Calculated properties

The (C_O + Sc_Hf) complex in HfZrO4 (space group Pc, #7) (polar orthorhombic phase, Hf and Zr in alternate (001) planes, charge 0, spin 1/2, on the O site with 2 Hf and 1 Zr at a mean 2.11 Å, about C1 symmetry, nucleus: Zr with 6 O at 2.04 to 2.34 Å and 1 C at 2.36 Å, 2.36 Å from the atom with the most spin) was studied in PBEsol on HSE06 geometries (remark: this charge is never the stable one), where its ⁹¹Zr nuclear quadrupole coupling constant (NQCC) equals -38.2 MHz and its ∫(ρ↑ − ρ↓) dV over the atom's Voronoi cell equals 0.070 electrons.
Within DD-PBE0 on HSE06 geometries, the (La_Zr + Va_O) complex in monoclinic ZrO2 (charge -2, spin 1/2, on the O site with 3 Zr at a mean 2.09 Å, about C1 symmetry, nucleus: Zr with 6 O at 2.05 to 2.35 Å, 3.31 Å from the atom with the most spin) (remark: not checked against measurements; the sign means little, as η is near 1) is found to have a ⁹¹Zr nuclear quadrupole coupling constant (NQCC) of 30.8 MHz.
The (Zr_Al + Zr_Al) complex in alpha-Al2O3 (space group R-3c, #167) (charge +1, spin 1/2, about D3 symmetry, nucleus: Zr with 6 O at 2.02 to 2.16 Å, part of the defect and with the most spin, mean of 2 alike) was studied in DD-PBE0 on HSE06 geometries (remark: not checked against measurements), where its ⁹¹Zr nuclear quadrupole coupling constant (NQCC) equals -21.3 MHz.
The (Ti_Al + Zr_Al) complex in AlN (charge -1, spin 1/2, about Cs symmetry, nucleus: Zr with 5 N at 2.09 to 2.59 Å, part of the defect and with the most spin) was studied in r2SCAN on HSE06 geometries (remark: not checked against measurements; the ground state is unsure), where its ⁹¹Zr nuclear quadrupole coupling constant (NQCC) equals 34.3 MHz.
Al on Si's site next to F on O's site in ZrSiO4 (space group I41/amd) (charge -1, spin 1/2, about Cs symmetry, nucleus: Zr with 7 O at 2.16 to 2.34 Å and 1 F at 2.25 Å, with the most spin) was studied in DD-PBE0 on HSE06 geometries (remark: not checked against measurements), where its ⁹¹Zr nuclear quadrupole coupling constant (NQCC) equals -53.8 MHz.
Within r2SCAN on HSE06 geometries, the (Zn_Ga + Zr_Ga) complex in β-Ga2O3 (space group C2/m, #12) (charge +1, spin 1/2, on the Ga site with 4 O at a mean 1.84 Å and the Ga site with 6 O at a mean 2.00 Å, about C1 symmetry, nucleus: Zr with 6 O at 1.97 to 2.21 Å, part of the defect, 4.67 Å from the atom with the most spin) is found to have a ⁹¹Zr nuclear quadrupole coupling constant (NQCC) of -42.7 MHz and a ∫(ρ↑ − ρ↓) dV over the atom's Voronoi cell of 0.000 electrons.
Within PBEsol on HSE06 geometries, the (Zr_Hf + O_i) complex in ferroelectric orthorhombic HfO2 (charge +1, spin 1/2, about C1 symmetry, nucleus: Zr with 8 O at 2.05 to 2.30 Å, part of the defect, 2.2 Å from the atom with the most spin) (remark: this charge is never the stable one; the electron may be partly the host's own) is found to have a ⁹¹Zr nuclear quadrupole coupling constant (NQCC) of 36.2 MHz and a ∫(ρ↑ − ρ↓) dV over the atom's Voronoi cell of -0.006 electrons.